compound & space group & case & method & remark & result & experiment \\
\hline
3R-molybdenum disulphide & #160 & - & DFT (PBE) & doubtful: it includes the strain energy of another functional's geometry & energy of formation -0.87 eV/atom & MoS2 (molybdenite, P63/mmc): formation enthalpy = -271.8 kJ/mol, or -0.939 eV/atom (298.15 K) \\
InNTiZr & #187 & neutral indium-on-titanium antisite, 32-atom cell, from the pure elements & r²SCAN+D3(BJ) & - & defect formation energy 3.67 eV & - \\
TaTiW2 & #10 & bismuth dopant on a tungsten site, 25% Bi & PW91 & - & density of states within about 0.4 eV of the Fermi level 0.792 states/eV per atom & - \\
CuPt-ordered InAlP2 & R3m & (11-20) surface, 4.0 Å film & PET-OMAD-S (machine-learned potential) & - & surface energy 0.69 J/m2 & - \\
diniobium carbide (11-20) & #164 & 6.3 Å film & DFT (PBE) & - & work function 3.34 eV & - \\
gamma-molybdenum monocarbide & - & - & DFT (PBEsol) & - & volume 10.1 Å³/atom & - \\
beta-ditantalum nitride (10-10) & - & 4.6 Å film & DFT (PBEsol) & - & surface energy 3.02 J/m2 & - \\
ordered Si0.5Ge0.375Sn0.125 & #156 & neutral vacancy on the silicon sublattice (next to 4 Si), 32-atom cell & DFT (PBEsol) & - & density of states within about 0.4 eV of the Fermi level 0.198 states/eV per atom & - \\